Computed values

r2SCAN run on Sc₄As₃Te (space group Cmmm), Zr at the Sc position (next to 5 As and 1 Te), 1 in 16 finished: density of states within about 0.4 eV of the Fermi level = 0.324 states/eV per atom
HISS run on Na₅GaGe₂ (space group P2₁/m), (100) slab, 11.1 Å film (remark: doubtful: it includes the strain energy of another functional's geometry) finished: surface energy = 0.4 J/m2